Compound, Symmetry, Method, (ρλ)_max (worst transport axis) [×10⁻¹⁶ Ω m²]
Pt4CaSr2Ge3, No. 115, r2SCAN, 26.0
Pd2MgLaP2, No. 164, r2SCAN, 42.4
Pd4Li3Ge, No. 139, r2SCAN, 16.5
La5As4S, No. 71, r²SCAN+rVV10, 43.1
Zr4In2CN, P-3m1, r2SCAN, 49.0
SnIn3Ca2, No. 25, r2SCAN, 16.2
GaAg6Mg5, No. 71, r2SCAN, 13.1
Mg2Co3Si, P63/mmc, r2SCAN, 23.6
Zn4CuRh3, No. 139, r2SCAN, 16.4
Al4CuLaGe2, No. 166, r2SCAN, 78.8
Sn2Ti6C, No. 164, r2SCAN, 79.4
IrPdIn2, P4/mmm, r2SCAN, 18.8